Simulation summary

chalcopyrite CuAlSe2 (space group I-42d), (110) surface, 5.9 Å film by PBEsol => surface formation energy 0.41 J m-2